First-principles data

1. Bi2MgS6 (C2/m): MACE-MPA-0 (machine-learned potential) (remark: without LO-TO splitting) maximum zone-center phonon frequency (no LO-TO splitting) 491 cm⁻¹
2. MnCo (Pmma), +0.5% biaxial strain in the (001) plane: PET-OMat-S (machine-learned potential) strain energy per atom 0.639 meV/atom, half-trace of the in-plane stress tensor (compression negative) 1.980 GPa
3. YScZnNi (F-43m): r²SCAN mean density of states in a window of roughly ±0.2 eV centred on EF 0.624 states/eV per atom, mean magnitude of the group velocity on the Fermi surface 4.305 10⁵ m/s, ħω_p (directional average) 4.177 eV, ρ × λ (directional average) 13.70 10⁻¹⁶ Ω m²
4. SrNiZnGe2 (I4mm): MACE-MPA-0 (machine-learned potential) G_Hill 34.79 GPa, VRH Young's modulus 89.20 GPa, elastic stiffness c11 118.8 GPa, elastic stiffness c12 33.05 GPa, elastic stiffness c13 49.36 GPa, elastic stiffness c33 113.3 GPa
5. SnAu2Ba (R-3m): HSE06 calculated VBM–CBM gap 0.00 eV
6. SnIn2MgO6 (R3), +1% axial strain in the [1-100] direction: PBEsol softest optical mode frequency at q = 0 (negative if unstable) 132.8 cm⁻¹, mean high-frequency relative permittivity 4.531, n∞ (orientational average) 2.129
7. ZrAg2In (P2/m): BEEF-vdW volume 21.2 Å³ per atom
8. Tl3OCl (C2/m): PBEsol (remark: doubtful: it includes the strain energy of another functional's geometry) E_f -0.64 eV per atom
9. Al2CaS4 (R-3m), sheared by +1.5% between the [1-100] and [0001] axes: rVV10 (remark: without LO-TO splitting) maximum zone-center phonon frequency (no LO-TO splitting) 567 cm⁻¹
10. IrV (I4_1/amd): HSE06 calculated VBM–CBM gap 0.00 eV
11. KErS2 (R-3m): WC (remark: not the ground state) net magnetization 0.75 μ_B/atom
12. PtRhMo2 (Pmmm): HSE06 (remark: doubtful: it includes the strain energy of another functional's geometry) E_f -0.28 eV per atom
13. KRbLaYTe4 (P2/m): r²SCAN volume 38.7 Å³ per atom
14. Y2CBr2 (R-3m), sheared by +3.6% between the [11-20] and [0001] axes: LDA (remark: without LO-TO splitting) maximum zone-center phonon frequency (no LO-TO splitting) 515 cm⁻¹
15. Al2In4NSbAs4 (Pm): PET-OMat-S (machine-learned potential) incompressibility 55 GPa
16. Mo5As2P3 (P-6m2): HSE06 volume 14.7 Å³ per atom